DFT results

PBEsol predicts that hexagonal Ba2Au2SnAs (P-6m2) has a ρλ along the c-axis of 131.2 10⁻¹⁶ Ω m². r2SCAN predicts that tetragonal SrCuGe3 (I4mm) has a ρλ along the c-axis of 75.55 10⁻¹⁶ Ω m². PBEsol predicts that ScZrRh2 (P4/mmm) has a ρλ along the c-axis of 8.134 10⁻¹⁶ Ω m². r2SCAN predicts that tetragonal SrZn2GaSi (I4mm) has a ρλ along the c-axis of 29.43 10⁻¹⁶ Ω m². r2SCAN gives NbO-type WN (biaxial ε_∥ = -1%, (001) plane) a ρλ along the c-axis of 11.73 10⁻¹⁶ Ω m², an E_strained − E_unstrained of 6.813 meV per atom and an average in-plane stress (tensile positive) of -9.806 GPa. PBEsol gives Hf2ZrCN (R3m) a ρλ along the c-axis of 18.33 10⁻¹⁶ Ω m². r2SCAN predicts that tetragonal BaAg2P2 (I4/mmm) (remark: doubtful: two programs disagree under PBEsol) has a ρλ along the c-axis of 77.96 10⁻¹⁶ Ω m². r2SCAN predicts that tetragonal MgHfSb (P4/nmm) has a ρλ along the c-axis of 272.5 10⁻¹⁶ Ω m².